{"formula": "HfN", "sg": "Fm-3m", "case": "Ru migration by the interstitial mechanism", "xc": "RPBE on r2SCAN geometries", "remark": "not checked against measurements", "ΔE (true interstitial − most stable form, on a host atom's site) [eV]": 0.17}